Within r2SCAN meta-GGA, a Zn atom (bonded to 4 O; 3.27 Å from the defect) at interstitial H (charge -1; as a hydroxyl; nearest metals Zn at 2.5 Å, Zn at 2.6 Å, Ga at 2.7 Å, In at 2.9 Å and Zn at 3.0 Å) in amorphous multicomponent oxide with In, Ga and Zn cations in a mole ratio of 1:1:2 (remark: not checked against measurements; a learned potential made the glass; metals trap two of the electrons, and in HSE06 such forms are almost never as stable as charge +1; includes a lasting rearrangement of the glass; without the cell's charged background, about 0.2 eV higher per unit of positive charge; with the core hole its sign may differ) is found to have a Zn 1s XPS binding energy shift (initial-state approximation) referenced to the mean of all Zn sites in the defect-free film of 0.30 eV and a defect-induced initial-state shift in the Zn 1s binding energy of the same atom of 0.21 eV.
A Zn atom (bonded to 4 O; 3.99 Å from the defect) at an O vacancy (charge 0; the missing O was bonded to 4 Zn; nearest metals Zn at 1.6 Å, Zn at 1.7 Å, Zn at 1.8 Å, Zn at 2.0 Å and Zn at 3.4 Å) in amorphous indium zinc oxide with an atomic In:Zn ratio of 1:5 was studied in r2SCAN meta-GGA (remark: not checked against measurements; a learned potential made the glass; with the core hole its sign may differ), where its Zn 1s XPS binding energy shift (initial-state approximation) referenced to the mean of all Zn sites in the defect-free film equals -0.17 eV and its defect-induced initial-state shift in the Zn 1s binding energy of the same atom equals -0.23 eV.
A Zn atom (bonded to 4 O; 2.71 Å from the defect) at interstitial H (charge -1; as a hydroxyl; nearest metals Zn at 2.4 Å, Zn at 2.4 Å, Zn at 2.7 Å, Zn at 2.9 Å and Ga at 3.3 Å) in amorphous gallium zinc oxide with an atomic Ga:Zn ratio of 1:2 was studied in r2SCAN meta-GGA (remark: not checked against measurements; a learned potential made the glass; metals trap two of the electrons, and in HSE06 such forms are almost never as stable as charge +1; includes a lasting rearrangement of the glass; without the cell's charged background, about 0.2 eV higher per unit of positive charge; with the core hole its sign may differ), where its Zn 1s XPS binding energy shift (initial-state approximation) referenced to the mean of all Zn sites in the defect-free film equals 0.16 eV and its defect-induced initial-state shift in the Zn 1s binding energy of the same atom equals 0.26 eV.
A Zn atom (bonded to 4 O; 3.92 Å from the defect) (the lower in shift of 2 such) at an O vacancy holding one H (charge +1; as H on metal; the missing O was bonded to 1 Ga and 3 Zn; nearest metals Zn at 1.9 Å, Zn at 1.9 Å, Ga at 2.4 Å, Zn at 3.0 Å and Ga at 3.4 Å) in amorphous In-Ga-Zn oxide (In:Ga:Zn = 1:3:2) was studied in r2SCAN meta-GGA (remark: not checked against measurements; a learned potential made the glass; without the cell's charged background, about 0.2 eV higher per unit of positive charge; with the core hole its sign may differ), where its Zn 1s XPS binding energy shift (initial-state approximation) referenced to the mean of all Zn sites in the defect-free film equals -0.42 eV and its defect-induced initial-state shift in the Zn 1s binding energy of the same atom equals -0.42 eV.
Within r2SCAN meta-GGA, a Zn atom (bonded to 4 O; 2.87 Å from the defect) at an O vacancy (charge +2; the missing O was bonded to 2 In and 1 Zn; nearest metals In at 2.3 Å, Zn at 2.4 Å, In at 2.6 Å, Zn at 2.9 Å and In at 3.1 Å) in amorphous multicomponent oxide with In, Ga and Zn cations in a mole ratio of 4:1:1 (remark: not checked against measurements; a learned potential made the glass; without the cell's charged background, about 0.2 eV higher per unit of positive charge; with the core hole its sign may differ) is found to have a Zn 1s XPS binding energy shift (initial-state approximation) referenced to the mean of all Zn sites in the defect-free film of -0.04 eV and a defect-induced initial-state shift in the Zn 1s binding energy of the same atom of 0.07 eV.
A Zn atom (bonded to 3 O; to 5 O without the defect; 2.73 Å from the defect) at an O vacancy holding one H (charge -1; as H on metal; the missing O was bonded to 2 In, 1 Ga and 1 Zn; nearest metals In at 1.7 Å, Ga at 2.0 Å, In at 2.4 Å, Zn at 2.7 Å and Zn at 3.4 Å) in low-density amorphous structure of InGaZnO₄ at 4.75 grams per cubic centimetre was studied in r2SCAN meta-GGA (remark: not checked against measurements; a learned potential made the glass; it may ionize in a larger cell; metals trap two of the electrons, and in HSE06 such forms are almost never as stable as charge +1; without the cell's charged background, about 0.2 eV higher per unit of positive charge; with the core hole its sign may differ), where its Zn 1s XPS binding energy shift (initial-state approximation) referenced to the mean of all Zn sites in the defect-free film equals 0.78 eV and its defect-induced initial-state shift in the Zn 1s binding energy of the same atom equals 0.53 eV.
A Zn atom (with a share of the trapped electrons; neighbours O at 1.94, 1.96 and 2.13 Å; nearest metal Zn at 2.53 Å; 1.61 Å from the defect) at an O vacancy (charge 0; the missing O was bonded to 1 In and 2 Zn; nearest metals Zn at 1.6 Å, Zn at 1.7 Å, In at 1.8 Å, Zn at 2.8 Å and In at 3.0 Å) in amorphous multicomponent oxide with In, Ga and Zn cations in a mole ratio of 1:1:4 was studied in r2SCAN meta-GGA (remark: not checked against measurements; a learned potential made the glass; with the core hole its sign may differ), where its Zn 1s XPS binding energy shift (initial-state approximation) referenced to the mean of all Zn sites in the defect-free film equals 0.89 eV and its defect-induced initial-state shift in the Zn 1s binding energy of the same atom equals 1.00 eV.
Within r2SCAN meta-GGA, a Zn atom (bonded to 4 O; 3.98 Å from the defect) at an O vacancy (charge +2; the missing O was bonded to 4 Zn; nearest metals Zn at 1.8 Å, Zn at 2.1 Å, Zn at 2.4 Å, Zn at 2.5 Å and Ga at 3.0 Å) in amorphous gallium zinc oxide with an atomic Ga:Zn ratio of 1:1 (remark: not checked against measurements; a learned potential made the glass; without the cell's charged background, about 0.2 eV higher per unit of positive charge; with the core hole its sign may differ) is found to have a Zn 1s XPS binding energy shift (initial-state approximation) referenced to the mean of all Zn sites in the defect-free film of -0.03 eV and a defect-induced initial-state shift in the Zn 1s binding energy of the same atom of 0.05 eV.
A Zn atom (bonded to 4 O; 3.71 Å from the defect) at an O vacancy (charge +2; the missing O was bonded to 3 In and 1 Zn; nearest metals In at 2.3 Å, Zn at 2.4 Å, In at 2.7 Å, In at 2.8 Å and In at 3.0 Å) in amorphous indium zinc oxide with an atomic In:Zn ratio of 2:1 was studied in r2SCAN meta-GGA (remark: not checked against measurements; a learned potential made the glass; includes a lasting rearrangement of the glass; without the cell's charged background, about 0.2 eV higher per unit of positive charge; with the core hole its sign may differ), where its Zn 1s XPS binding energy shift (initial-state approximation) referenced to the mean of all Zn sites in the defect-free film equals -0.01 eV and its defect-induced initial-state shift in the Zn 1s binding energy of the same atom equals 0.21 eV.
Within r2SCAN meta-GGA, a Zn atom (bonded to 4 O; 3.40 Å from the defect) at interstitial H (charge -1; as H on metal; nearest metals Ga at 1.6 Å, Ga at 2.0 Å, Ga at 2.5 Å, Ga at 3.1 Å and Zn at 3.4 Å) in amorphous gallium zinc oxide with an atomic Ga:Zn ratio of 2:1 (remark: not checked against measurements; a learned potential made the glass; usually not the lowest form at this charge; without the cell's charged background, about 0.2 eV higher per unit of positive charge; with the core hole its sign may differ) is found to have a Zn 1s XPS binding energy shift (initial-state approximation) referenced to the mean of all Zn sites in the defect-free film of 0.08 eV and a defect-induced initial-state shift in the Zn 1s binding energy of the same atom of -0.28 eV.
Within r2SCAN meta-GGA, a Zn atom (bonded to 4 O; 3.46 Å from the defect) at an O vacancy with one H 2.1 Å away (charge -1; as H on metal; the missing O was bonded to 2 In and 2 Zn; the metals nearest to the vacant site are Zn at 1.7 Å, In at 2.0 Å, Zn at 2.3 Å, In at 2.6 Å and Zn at 2.6 Å) in amorphous In-Zn oxide (In:Zn = 1:3) (remark: not checked against measurements; a learned potential made the glass; it may ionize in a larger cell; metals trap two of the electrons, and in HSE06 such forms are almost never as stable as charge +1; without the cell's charged background, about 0.2 eV higher per unit of positive charge; with the core hole its sign may differ) is found to have a Zn 1s XPS binding energy shift (initial-state approximation) referenced to the mean of all Zn sites in the defect-free film of -0.19 eV and a defect-induced initial-state shift in the Zn 1s binding energy of the same atom of 0.01 eV.
A Zn atom (bonded to 4 O; 2.81 Å from the defect) at interstitial H (charge -1; as a hydroxyl; nearest metals Zn at 2.2 Å, Zn at 2.4 Å, Zn at 2.4 Å, Zn at 2.4 Å and Zn at 2.8 Å) in amorphous gallium zinc oxide with an atomic Ga:Zn ratio of 1:5 was studied in r2SCAN meta-GGA (remark: not checked against measurements; a learned potential made the glass; it may ionize in a larger cell; metals trap two of the electrons, and in HSE06 such forms are almost never as stable as charge +1; includes a lasting rearrangement of the glass; without the cell's charged background, about 0.2 eV higher per unit of positive charge; with the core hole its sign may differ), where its Zn 1s XPS binding energy shift (initial-state approximation) referenced to the mean of all Zn sites in the defect-free film equals -0.19 eV and its defect-induced initial-state shift in the Zn 1s binding energy of the same atom equals 0.02 eV.
A Zn atom (bonded to 5 O; 2.20 Å from the defect) at an O vacancy (charge 0; the missing O was bonded to 2 In, 1 Ga and 1 Zn; nearest metals Ga at 2.2 Å, Zn at 2.2 Å, In at 2.3 Å, In at 2.6 Å and In at 3.0 Å) in amorphous In-Ga-Zn oxide (In:Ga:Zn = 2:1:1) was studied in r2SCAN meta-GGA (remark: not checked against measurements; a learned potential made the glass; includes a lasting rearrangement of the glass; with the core hole its sign may differ), where its Zn 1s XPS binding energy shift (initial-state approximation) referenced to the mean of all Zn sites in the defect-free film equals 0.27 eV and its defect-induced initial-state shift in the Zn 1s binding energy of the same atom equals 0.55 eV.
A Zn atom (bonded to 4 O and 1 H; to 5 O without the defect; 1.76 Å from the defect) at an O vacancy holding one H (charge +1; as H on metal; the missing O was bonded to 1 In, 1 Ga and 2 Zn; nearest metals Zn at 1.8 Å, Zn at 1.9 Å, In at 2.2 Å, Ga at 2.3 Å and Zn at 3.4 Å) in amorphous multicomponent oxide with In, Ga and Zn cations in a mole ratio of 2:1:3 was studied in r2SCAN meta-GGA (remark: not checked against measurements; a learned potential made the glass; without the cell's charged background, about 0.2 eV higher per unit of positive charge; with the core hole its sign may differ), where its Zn 1s XPS binding energy shift (initial-state approximation) referenced to the mean of all Zn sites in the defect-free film equals 0.47 eV and its defect-induced initial-state shift in the Zn 1s binding energy of the same atom equals 0.75 eV.
Within r2SCAN meta-GGA, a Zn atom (bonded to 4 O; 3.78 Å from the defect) at an O vacancy (charge 0; the missing O was bonded to 2 Ga and 2 Zn; nearest metals Ga at 1.5 Å, Zn at 1.6 Å, Zn at 2.3 Å, Ga at 2.7 Å and Ga at 3.5 Å) in amorphous multicomponent oxide with In, Ga and Zn cations in a mole ratio of 1:3:6 (remark: not checked against measurements; a learned potential made the glass; with the core hole its sign may differ) is found to have a Zn 1s XPS binding energy shift (initial-state approximation) referenced to the mean of all Zn sites in the defect-free film of -0.16 eV and a defect-induced initial-state shift in the Zn 1s binding energy of the same atom of -0.13 eV.
A Zn atom (bonded to 4 O; 2.44 Å from the defect) at interstitial H (charge +1; as a hydroxyl; nearest metals Ga at 2.4 Å, Zn at 2.4 Å, Zn at 2.6 Å, In at 2.6 Å and In at 2.7 Å) in amorphous multicomponent oxide with In, Ga and Zn cations in a mole ratio of 3:2:1 was studied in r2SCAN meta-GGA (remark: not checked against measurements; a learned potential made the glass; without the cell's charged background, about 0.2 eV higher per unit of positive charge; with the core hole its sign may differ), where its Zn 1s XPS binding energy shift (initial-state approximation) referenced to the mean of all Zn sites in the defect-free film equals 0.04 eV and its defect-induced initial-state shift in the Zn 1s binding energy of the same atom equals 0.14 eV.
A Zn atom (bonded to 4 O; 3.82 Å from the defect) at an O vacancy (charge 0; the missing O was bonded to 4 In; nearest metals In at 1.4 Å, In at 2.0 Å, In at 2.4 Å, In at 2.5 Å and Zn at 3.3 Å) in amorphous In-Zn oxide (In:Zn = 1:1) was studied in r2SCAN meta-GGA (remark: not checked against measurements; a learned potential made the glass; with the core hole its sign may differ), where its Zn 1s XPS binding energy shift (initial-state approximation) referenced to the mean of all Zn sites in the defect-free film equals 0.17 eV and its defect-induced initial-state shift in the Zn 1s binding energy of the same atom equals -0.01 eV.
Within r2SCAN meta-GGA, a Zn atom (bonded to 5 O; 3.92 Å from the defect) at an O vacancy (charge +2; the missing O was bonded to 2 In and 2 Zn; nearest metals In at 1.8 Å, Zn at 2.0 Å, Zn at 2.3 Å, In at 3.0 Å and Ga at 3.3 Å) in amorphous multicomponent oxide with In, Ga and Zn cations in a mole ratio of 2:3:1 (remark: not checked against measurements; a learned potential made the glass; without the cell's charged background, about 0.2 eV higher per unit of positive charge; with the core hole its sign may differ) is found to have a Zn 1s XPS binding energy shift (initial-state approximation) referenced to the mean of all Zn sites in the defect-free film of 0.32 eV and a defect-induced initial-state shift in the Zn 1s binding energy of the same atom of -0.19 eV.
A Zn atom (neighbours O at 1.93, 2.04, 2.07, 2.22, 2.40 and 2.41 Å; nearest metal Ga at 2.98 Å) in amorphous Ga-Zn oxide (Ga:Zn = 5:1) (defect-free, quenched sample 3) was studied in r2SCAN meta-GGA (remark: not checked against measurements; a learned potential made the glass), where its Zn 1s XPS binding energy shift (initial-state approximation) referenced to the mean of all Zn sites in the defect-free film equals 0.08 eV.
Within r2SCAN meta-GGA, a Zn atom (neighbours O at 1.92, 1.95 and 2.02 Å; H at 1.80 and 1.89 Å; nearest metal Ga at 3.11 Å; 1.79 Å from the defect) at an O vacancy holding two H (charge 0; as two H on metals; the missing O was bonded to 1 In, 1 Ga and 1 Zn; nearest metals Zn at 1.8 Å, Ga at 2.1 Å, In at 2.6 Å, Ga at 3.1 Å and Ga at 3.2 Å) in amorphous multicomponent oxide with In, Ga and Zn cations in a mole ratio of 1:2:1 (remark: not checked against measurements; a learned potential made the glass; with the core hole its sign may differ) is found to have a Zn 1s XPS binding energy shift (initial-state approximation) referenced to the mean of all Zn sites in the defect-free film of 0.33 eV and a defect-induced initial-state shift in the Zn 1s binding energy of the same atom of 0.78 eV.
Within r2SCAN meta-GGA, a Zn atom (neighbours O at 1.97, 2.00 and 2.15 Å; H at 1.60 Å; nearest metal Zn at 2.77 Å; 1.6 Å from the defect) at interstitial H (charge -1; as H on metal; nearest metals Zn at 1.6 Å, Zn at 1.7 Å, In at 3.1 Å, In at 3.4 Å and Zn at 3.4 Å) in amorphous multicomponent oxide with In, Ga and Zn cations in a mole ratio of 5:1:6 (remark: not checked against measurements; a learned potential made the glass; usually not the lowest form at this charge; includes a lasting rearrangement of the glass; without the cell's charged background, about 0.2 eV higher per unit of positive charge; with the core hole its sign may differ) is found to have a Zn 1s XPS binding energy shift (initial-state approximation) referenced to the mean of all Zn sites in the defect-free film of 0.89 eV and a defect-induced initial-state shift in the Zn 1s binding energy of the same atom of 0.28 eV.
Within r2SCAN meta-GGA, a Zn atom (bonded to 5 O; 3.66 Å from the defect) at an O vacancy holding two H (charge 0; as two H on metals; the missing O was bonded to 2 In and 1 Zn; nearest metals Zn at 1.8 Å, In at 1.9 Å, In at 2.4 Å, In at 3.1 Å and Zn at 3.6 Å) in amorphous In-Zn oxide (In:Zn = 1:2) (remark: not checked against measurements; a learned potential made the glass; with the core hole its sign may differ) is found to have a Zn 1s XPS binding energy shift (initial-state approximation) referenced to the mean of all Zn sites in the defect-free film of -0.12 eV and a defect-induced initial-state shift in the Zn 1s binding energy of the same atom of 0.04 eV.
A Zn atom (bonded to 4 O; 2.40 Å from the defect) at interstitial H (charge -1; as a hydroxyl; nearest metals In at 2.3 Å, Zn at 2.4 Å, In at 2.5 Å, In at 2.7 Å and In at 2.9 Å) in amorphous multicomponent oxide with In, Ga and Zn cations in a mole ratio of 10:1:1 was studied in r2SCAN meta-GGA (remark: not checked against measurements; a learned potential made the glass; it may ionize in a larger cell; metals trap two of the electrons, and in HSE06 such forms are almost never as stable as charge +1; includes a lasting rearrangement of the glass; without the cell's charged background, about 0.2 eV higher per unit of positive charge; with the core hole its sign may differ), where its Zn 1s XPS binding energy shift (initial-state approximation) referenced to the mean of all Zn sites in the defect-free film equals 0.19 eV and its defect-induced initial-state shift in the Zn 1s binding energy of the same atom equals 0.26 eV.
Within r2SCAN meta-GGA, a Zn atom (bonded to 4 O; 3.94 Å from the defect) at interstitial H (charge -1; as H on metal; nearest metals Ga at 1.6 Å, Zn at 1.8 Å, Ga at 2.8 Å, Ga at 2.9 Å and In at 3.1 Å) in amorphous multicomponent oxide with In, Ga and Zn cations in a mole ratio of 1:4:1 (remark: not checked against measurements; a learned potential made the glass; usually not the lowest form at this charge; includes a lasting rearrangement of the glass; without the cell's charged background, about 0.2 eV higher per unit of positive charge; with the core hole its sign may differ) is found to have a Zn 1s XPS binding energy shift (initial-state approximation) referenced to the mean of all Zn sites in the defect-free film of -0.14 eV and a defect-induced initial-state shift in the Zn 1s binding energy of the same atom of -0.13 eV.